{"formula": "Fe-Co-Pd compound FeCoPd₆", "sg": "P4/mmm", "case": "at 10 GPa", "xc": "HSE06", "density of electronic states g(E) within roughly 0.2 eV on either side of the Fermi level [states/eV per atom]": 0.447, "spin polarisation of the electronic states near the Fermi level [%]": -57.24, "largest atomic spin magnetic moment [Bohr magnetons]": 3.731}